Calculated properties

| formula | functional | theoretical band gap [eV] |
|---|---|---|
| half-Heusler VNiSb | r²SCAN+rVV10 | 0.00 |